W(110) (bare) against a-Si3N4 terminated by NH2 at 4.3 per nm² and NH at 4.3 per nm², initial uptake of Hf(NO3)4 after the inhibitor (dimethylamino)trimethylsilane (100 Pa; a full layer wherever it stays), precursor pressure at the surface 10 Pa by transition-state theory on rev-vdW-DF2//r2SCAN+rVV10 (no better than guessing on published processes) (remark: this method missed its lab check on sticking probabilities; first steps on ideal surfaces, not a film's selectivity; one patch of a glass that a learned potential made; the slab has a lower form; this approach missed its lab check on selectivity; uptake on Si3N4 may be too high; uptake on W(110) may be too high) → log10 of the uptake rate on W(110) over that on Si3N4 (250 °C) 2.7, log10 of the uptake rate on W(110) over that on Si3N4 (350 °C) 3.4